NiY4Ge8 (Pmm2)
functional: r2SCAN+rVV10
adhesion energy per unit area on Al(111) calculated with r2SCAN+rVV10: 1.75 J m-2
r2SCAN+rVV10 wetting ratio with Al(111): 0.798